hexagonal HfTiTaB6 (space group P63/mmc) was studied in DFT-r2SCAN, where its volume equals 9 Å³ per atom.